When Al3Co2Ni in P3m1 is calculated with PBEsol, the transverse elastic wave velocity in the polycrystal is 3.337 km/s and the Debye temperature from elastic wave velocities is 480.4 K.

When AgAu3Pd20 in I4/mmm is calculated with PET-OMat-S (machine-learned potential), the transverse elastic wave velocity in the polycrystal is 1.736 km/s and the Debye temperature from elastic wave velocities is 233.1 K.

We ran PBEsol on SrCaRuH6 in F-43m and found that its transverse elastic wave velocity in the polycrystal is 3.041 km/s and its Debye temperature from elastic wave velocities is 451.7 K.

We ran MACE-MPA-0 (machine-learned potential) on Bi4Co3NiZr4 in P-43m and found that its transverse elastic wave velocity in the polycrystal is 2.592 km/s and its Debye temperature from elastic wave velocities is 316.9 K.

When AuNiPdTa in F222 is calculated with HSE06, the transverse elastic wave velocity in the polycrystal is 1.923 km/s and the Debye temperature from elastic wave velocities is 263.5 K.

We ran PBEsol on HfTi3Cr2Ir2 in I4mm and found that its transverse elastic wave velocity in the polycrystal is 2.776 km/s and its Debye temperature from elastic wave velocities is 379.0 K.

When AlGa3O4 in C2 is calculated with r2SCAN, the transverse elastic wave velocity in the polycrystal is 3.440 km/s and the Debye temperature from elastic wave velocities is 482.1 K.

When Ga2Li2SeTe3 in C2 is calculated with r2SCAN, the transverse elastic wave velocity in the polycrystal is 1.861 km/s and the Debye temperature from elastic wave velocities is 203.0 K.

When Cd4HgSe5TeZn in Cm is calculated with PET-MAD-S 1.6 (machine-learned potential), the transverse elastic wave velocity in the polycrystal is 1.618 km/s and the Debye temperature from elastic wave velocities is 176.5 K.

When BiCsI6InRb in R3 is calculated with PBEsol, the transverse elastic wave velocity in the polycrystal is 0.970 km/s and the Debye temperature from elastic wave velocities is 89.98 K.

When As4Rh4SeTe3 in R3 is calculated with PET-OMAD-S (machine-learned potential), the transverse elastic wave velocity in the polycrystal is 2.826 km/s and the Debye temperature from elastic wave velocities is 350.9 K.

When As2S2Se2Sr in P1 is calculated with MACE-MPA-0 (machine-learned potential), the transverse elastic wave velocity in the polycrystal is 1.544 km/s and the Debye temperature from elastic wave velocities is 166.5 K.

When AlN4ScSnZn in Pm is calculated with PET-OMat-S (machine-learned potential), the transverse elastic wave velocity in the polycrystal is 3.604 km/s and the Debye temperature from elastic wave velocities is 507.3 K.

We ran r2SCAN on Nb3V2W3 in Cmmm and found that its transverse elastic wave velocity in the polycrystal is 1.919 km/s and its Debye temperature from elastic wave velocities is 256.9 K.

We ran PET-OMat-S+D3(BJ) (machine-learned potential) on Mg3ZnSi4N8 in C2 and found that its transverse elastic wave velocity in the polycrystal is 5.399 km/s and its Debye temperature from elastic wave velocities is 816.3 K.

We ran SevenNet-l3i5 (machine-learned potential) on MoNi14V in Imm2 and found that its transverse elastic wave velocity in the polycrystal is 2.723 km/s and its Debye temperature from elastic wave velocities is 409.7 K.